Calculated properties

MACE-MPA-0 (machine-learned potential) run on Co2Pt3Ni2 in R3m finished: lowest optical phonon at the zone centre (negative if imaginary) = 38.45 cm⁻¹
DFT-PBEsol run on LiLaS2 in R-3m finished: lowest optical phonon at the zone centre (negative if imaginary) = 130.5 cm⁻¹
PET-OMat-S (machine-learned potential) run on TaNbAs2 in Imm2, +2.4% biaxial strain in the (001) plane finished: lowest optical phonon at the zone centre (negative if imaginary) = 127.7 cm⁻¹
PET-MAD-S 1.6 (machine-learned potential) run on Ru3Ga2B2 in Cmmm finished: lowest optical phonon at the zone centre (negative if imaginary) = -49.81 cm⁻¹
PET-MAD-S 1.6+D3(BJ) (machine-learned potential) run on ordered Sn0.5Ge0.5SSe in Cm finished: lowest optical phonon at the zone centre (negative if imaginary) = 75.70 cm⁻¹
DFT (LDA) run on NaLi2IrH6 in P-3m1 finished: lowest optical phonon at the zone centre (negative if imaginary) = -304.7 cm⁻¹
MACE-MPA-0 (machine-learned potential) run on ordered Mg0.25Zn0.75Ni in P4/mmm finished: lowest optical phonon at the zone centre (negative if imaginary) = 112.0 cm⁻¹
MACE-MPA-0 (machine-learned potential) run on SrZnO2 in R-3m finished: lowest optical phonon at the zone centre (negative if imaginary) = 123.6 cm⁻¹